Calculated properties

| Formula | Space group | Functional | Result |
|---|---|---|---|
| SrPrCuSe3 | Pnma | r2SCAN+rVV10 | mean electron effective mass 0.62 m_e |
| NbCoAuZn intermetallic | #99 | DFT-r2SCAN | interband ε2 (3 eV) 15; interband ε2 (5 eV) 10 |
| Co2Ir | C2/m | DFT-r2SCAN | formation energy 0.0 eV/atom |
| bcc Fe | Im-3m | DFT-r2SCAN | interband ε2 (0.5 eV) 3.2; interband ε2 (0.75 eV) 6.4; interband ε2 (1 eV) 10; interband ε2 (1.25 eV) 12; interband ε2 (1.5 eV) 16; interband ε2 (2 eV) 17 |
| FMoNaO₃ | #11 | DFT-r2SCAN | field gradient Vzz (Na) 0.63 ×10²¹ V/m²; field gradient's asymmetry (Na) 0.03; quadrupole coupling size (Na) 1.59 MHz; highest NQR line (Na) 0.795 MHz; field gradient Vzz (Mo) 8.26 ×10²¹ V/m²; field gradient's asymmetry (Mo) 0.97 |
| C₄H₆AgN₃O₃S | #2 | DFT-HSE06 | calculated band gap 4.2 eV |
| MgNiP | P-62m | DFT-r2SCAN | field gradient Vzz (Mg) -0.26 ×10²¹ V/m²; field gradient's asymmetry (Mg) 0.27; quadrupole coupling size (Mg) 1.24 MHz; highest NQR line (Mg) 0.367 MHz; field gradient Vzz (Ni) -1.44 ×10²¹ V/m²; field gradient's asymmetry (Ni) 0.54 |
| NdPtIn intermetallic | #189 | DFT-r2SCAN | mean Bader basin volume (Nd) 19.8 Å³; mean Bader basin volume (Pt) 27.6 Å³; mean Bader basin volume (In) 21.8 Å³ |
| Ca3Pd7Zn2 | R-3m | DFT-r2SCAN | shear modulus 40.1 GPa; Young's modulus 107 GPa; Poisson ratio 0.33; density 7.57 g/cm³; hydrostatic bulk modulus 106 GPa; universal anisotropy index 0.51 |
| LiIn2SnBr5 | Cmc21 | r2SCAN+rVV10 | energy above hull 32 meV/atom; cohesive energy 2.94 eV/atom; density 4.57 g/cm³; formation energy with spin-orbit coupling -0.958 eV/atom |
| CdHg₂SSe₂ | #36 | r2SCAN+rVV10 | electrons per atom (filled shells, Hg 5d) 10; band centre from the valence band top (filled shells, Hg 5d) -6.46 eV; electrons per atom (filled shells, Cd 4d) 10; band centre from the valence band top (filled shells, Cd 4d) -8.13 eV; electrons per atom (filled shells, Se 4p) 5.0; band centre from the valence band top (filled shells, Se 4p) -2.30 eV |
| potassium vanadium chloride (K₃VCl₆) | #14 | r2SCAN+U+rVV10 | electron density of states mass 10 m_e; effective density of conduction states at 300 K 7.9e+20 per cm³; distance to the next conduction band of its spin 0.00 eV; distance to the conduction bottom of the other spin 1.20 eV; hole mass 14 m_e; hole density of states mass 8.7 m_e |
| Hf₂Ni₂P₄Pd₂Zr | #6 | DFT-r2SCAN | resistivity times mean free path along worst axis 139 ×10⁻¹⁶ Ω m² |
| WCoPt₁₄ intermetallic | #123 | DFT-r2SCAN | calculated band gap 0.0 eV |
| SrZnF4 | I4/mcm | r2SCAN shifted to the HSE06 gap | onset of direct absorption at 1 per μm 8.25 eV; calculated onset above band gap 1.36 eV; onset of direct absorption at 10 per μm 8.60 eV; direct absorption at 589 nm 0.00 per μm; efficiency of an ideal solar cell 0.5 μm thick by direct absorption 0.0 % |
| Mn3WO6 | R3 | r2SCAN+U | elastic constant (C15) -4.7 GPa |